Calculated properties

[HSE] monoclinic ZrO2 (P21/c), Ca on Zr's site, in its lowest form at each charge (remark: a doubtful state; not checked against measurements): minimum principal component of the elastic dipole tensor for q = 0 (positive = expansive) = -0.9 eV, intermediate principal elastic dipole component, charge 0 (sign convention: positive = expansive) = 8.9 eV, P1 in the 0 charge state (elastic dipole principal values ordered P1 ≥ P2 ≥ P3, positive for dilatation of the crystal) = 15.8 eV
[DD-r2SCAN] ZrSiO4 (I41/amd), vacancy of Si, in its lowest form at each charge (remark: not checked against measurements): min eig(Pij), elastic dipole tensor, q = -4, EF − E_VBM = 0 (positive for expansion) = 18.4 eV, intermediate principal value of the force dipole tensor (elastic dipole, positive for dilation of the crystal) in the -4 charge state, EF at the valence band top = 18.4 eV, largest elastic dipole eigenvalue at charge -4, Fermi energy at the valence-band maximum (positive if the lattice expands) = 31.5 eV